Computed values

HSE06 ΔSCF on r²SCAN+rVV10 geometries run on α-cristobalite SiO2(101) surface with 4.9 single silanol groups per nm², surface O atom (bonded to Si, and to Hf of the adsorbate; 0.4 Å below the adsorbate-free surface's top heavy atom) beside the adsorbed product of the step O-Hf(C5H5)(NMe2)2* + NH3 → O-Hf(C5H5)(NH2)(NMe2)* + HNMe2 (earlier: HfCp(NMe2)3 binds at O-H and loses NMe2 as HNMe2), 0.61 nm⁻² coverage (remark: its lab check passed, but had no case like this; the product may have lower forms) finished: O 1s XPS peak position on a binding-energy scale zeroed at the adsorbate-free surface's vacuum level and calibrated with one measured line = 536.72 eV, ΔEB(O 1s) relative to the substrate line = -1.24 eV
HSE06 ΔSCF on r²SCAN+rVV10 geometries run on amorphous HfO2 with 6.7 OH per nm², O atom (bonded to H and C, and to Hf of the surface; donating an H bond to O) of intact adsorbed BuOH, coverage 0.84 per nm² (remark: its lab check passed, but had no case like this; one small patch, and a learned potential made the glass) finished: O 1s XPS peak position on a binding-energy scale zeroed at the adsorbate-free surface's vacuum level and calibrated with one measured line = 537.51 eV, ΔEB(O 1s) relative to the substrate line = 3.16 eV
PBEsol ΔSCF on r²SCAN+rVV10 geometries run on bare α-Al2O3(0001), O atom (bonded to C and Si; one of 3 alike) of intact adsorbed Si(OEt)4, coverage 0.73 per nm² (remark: its lab check passed, but had no case like this) finished: O 1s XPS peak position on a binding-energy scale zeroed at the adsorbate-free surface's vacuum level and calibrated with one measured line = 538.08 eV, ΔEB(O 1s) relative to the substrate line = 2.62 eV